transition-state theory on HSE06-D3(BJ)//r2SCAN+rVV10 run on amorphous SiO2 with 4.1 OH/nm², reaction O-H* + RuO4 → O-RuO3(OH)* at a full inhibitor layer of 2,2,6,6-tetramethyl-3,5-heptanedione (enol) (bound by Hthd + OH* → C11H19O2* + H2O; 1.4 per nm²), less one molecule per cell,, at a gas pressure of 10 Pa, in a 1.45 nm² simulation cell (remark: not checked against measurements; its electronic state is in doubt; one patch of a glass that a learned potential made; the product can fall back, so it assumes a further step that takes 1 s; the slab has a lower form; with estimated vibrations) finished: log10 of the net rate per site in s⁻¹ at 150 °C, ignoring competing reactions = -21.4, log10 of the net rate per site in s⁻¹ at 250 °C, ignoring competing reactions = -19.6, log10 of the net rate per site in s⁻¹ at 350 °C, ignoring competing reactions = -18.4